DFT results

amorphous SiO2 with a surface OH density of 4.1 nm⁻², band of the Si-O stretch of OH bonded to Si (the lower in wavenumber of 2 such; one mode per cell) at the reacting site before the step O-H* + O-Ru(EtCp)* → (O)2Ru* + EtCpH (earlier: Ru(EtCp)(dmpd) binds at O-H and loses dmpd as Hdmpd; dmpd = 2,4-dimethylpentadienyl), 1.5 nm² per periodic cell by PBEsol (remark: not checked against measurements; one small patch, and a learned potential made the glass; rough, from few k-points) → integrated IR absorption intensity per cell, summed over both in-plane polarisations 190 km/mol